V_O+H complex in a-InGeO with In:Ge = 5:1, charge -1, H coordinated to In at 1.72 Å, nearest-neighbour O of H at 2.82 Å | r2SCAN (remark: a learned potential made the glass; this method's wavenumbers just missed their lab check) | highest harmonic wavenumber of H: 1745 cm-1 | Bader charge of H: -0.38 e
H interstitial in 1:1:1 (In:Ga:Mg) amorphous In-Ga-Mg oxide, charge -1, H coordinated by 2 In (1.83 Å, 2.10 Å), nearest-neighbour O of H at 2.62 Å | r2SCAN (remark: a learned potential made the glass; this method's wavenumbers just missed their lab check) | highest harmonic wavenumber of H: 1511 cm-1 | Bader charge of H: -0.46 e
an O vacancy holding one H in amorphous In-W-Zn oxide (In:W:Zn = 3:1:2), charge +1, with H bonded to In at 1.81 Å, Zn at 1.82 Å, and 2.64 Å from the nearest O | r2SCAN (remark: a learned potential made the glass; this method's wavenumbers just missed their lab check) | highest harmonic wavenumber of H: 1558 cm-1 | Bader charge of H: -0.43 e